- WRu3 intermetallic (space group P-6m2, no. 187): DFT-r2SCAN density 14.31 g/cm³, energy above competing phases 131 meV/atom, cohesive energy 6.63 eV/atom, states at Fermi level 0.98 per eV per atom
- TeO2 (space group Pbcn): r2SCAN+rVV10 mean surface energy of the equilibrium shape 0.35 J/m², share of the equilibrium shape on its main form of face 71 %, flatness of the equilibrium shape 1.22, elongation of the equilibrium shape 1.78, sphericity of the equilibrium shape 0.79, formation energy of a 5 nm particle -1.064 eV per atom